Calculated properties

| Compound | Case | Functional | Remark | Total energy relative to the ferroelectric orthorhombic (Pca2_1) film [meV per formula unit] |
|---|---|---|---|---|
| Zn-doped m-Hf0.5Zr0.5O2 (P21/c), 3.12 cat% Zn, with 1.56% compensating O vacancies | coherent with the (001) plane of the polar phase at 0% biaxial strain, in its own most stable orientation, one SQS supercell (Zr16Hf15ZnO63) | DFT (r2SCAN) | not checked against measurements | -45.7 |